Calculated properties

compound, space group, case, theory, remark, result
IrO2, P42/mnm, at 8 GPa, vdW-DF2, -, density of states within about 0.2 eV of the Fermi energy 0.542 states/eV per atom
NbMoN2, P63/mmc, on the lattice of WMoN2, LDA, -, density of states within about 0.2 eV of the Fermi energy 0.313 states/eV per atom
Ge2SbGaTe5, P3m1, under biaxial strain of +1.6% in the (0001) plane, r2SCAN, doubtful, density of states within about 0.2 eV of the Fermi energy 0.190 states/eV per atom
Ta3Cr3Ga2, Pmm2, -, PBE, -, density of states within about 0.2 eV of the Fermi energy 0.880 states/eV per atom; spin polarization near the Fermi level -4.83 %
HfZrPtP, P2_1/m, -, PBE, -, density of states within about 0.2 eV of the Fermi energy 0.480 states/eV per atom
TaWMo2C4, P-6m2, -, WC, -, density of states within about 0.2 eV of the Fermi energy 0.307 states/eV per atom
CuSbF4, Cmmm, under 6 GPa, PBEsol, doubtful, density of states within about 0.2 eV of the Fermi energy 0.478 states/eV per atom
Ti5W3, Im-3m, -, WC, -, density of states within about 0.2 eV of the Fermi energy 1.675 states/eV per atom